rhombohedral Ta₂Co₃Cu (R3̄m, rhombohedral); DFT (PBEsol); density of states within about 0.2 eV of the Fermi level 1.055 states/eV per atom; shear modulus (Hill average) 122.4 GPa; Young's modulus (Hill average) 317.0 GPa; elastic constant C11 441.2 GPa; elastic constant C12 163.5 GPa; elastic constant C13 165.1 GPa
cubic BaSrSnBiO₆ (F4̄3m, cubic); DFT (PBEsol); density of states within about 0.2 eV of the Fermi level 0.108 states/eV per atom
orthorhombic AgIn₅ (Cmmm, orthorhombic), -0.8% biaxial strain in the (100) plane; DFT (r2SCAN); density of states within about 0.2 eV of the Fermi level 0.407 states/eV per atom; energy relative to the unstrained cell 0.707 meV/atom; mean in-plane stress, positive in tension -0.464 GPa
rhombohedral BaLa₂Pt (R3̄m, rhombohedral); DFT (PBEsol); density of states within about 0.2 eV of the Fermi level 1.277 states/eV per atom; mean Fermi velocity 2.196 10⁵ m/s; shear modulus (Hill average) 7.65 GPa; Young's modulus (Hill average) 20.36 GPa; elastic constant C11 36.83 GPa; elastic constant C12 16.32 GPa
tetragonal Co₄IrAl₅ (P4/mmm, tetragonal); DFT (PBEsol) (remark: doubtful); density of states within about 0.2 eV of the Fermi level 0.441 states/eV per atom; largest spin moment on one atom 0.101 μB
ZrTiMoPd (P4mm); DFT (PBEsol); density of states within about 0.2 eV of the Fermi level 0.657 states/eV per atom; mean Fermi velocity 3.481 10⁵ m/s
rhombohedral MgLa₄Ag₂Zn (R3̄m, rhombohedral), on the lattice of MgSc4Ag2Zn; hybrid DFT (HSE06); density of states within about 0.2 eV of the Fermi level 0.656 states/eV per atom; elastic constant C11 200.8 GPa; elastic constant C12 133.4 GPa; elastic constant C13 96.99 GPa; elastic constant C33 222.8 GPa; elastic constant C44 13.33 GPa
rhombohedral Gd₂C (R3̄m, rhombohedral), -2% uniaxial strain along [0001]; DFT (r2SCAN); density of states within about 0.2 eV of the Fermi level 0.471 states/eV per atom; mean Fermi velocity 3.323 10⁵ m/s; spin polarisation near the Fermi level 7.06 %; largest spin moment on one atom 7.187 μB; energy relative to the unstrained cell 2.027 meV/atom; uniaxial stress, positive in tension -1.144 GPa
SnSiTe3 (P-31m); r2SCAN+rVV10; density of states within about 0.2 eV of the Fermi level 0.380 states/eV per atom
tetragonal CaRhCoP₂ (I4̄m2, tetragonal), +1.5% biaxial strain in the (100) plane; N12; density of states within about 0.2 eV of the Fermi level 0.637 states/eV per atom; spin polarisation near the Fermi level 16.18 %; largest spin moment on one atom 0.504 μB
trigonal Pt₂Co₃Si₄ (P3m1, trigonal); HISS; density of states within about 0.2 eV of the Fermi level 0.360 states/eV per atom
Sc3GaO (Pm-3m); DFT (PBEsol); density of states within about 0.2 eV of the Fermi level 0.577 states/eV per atom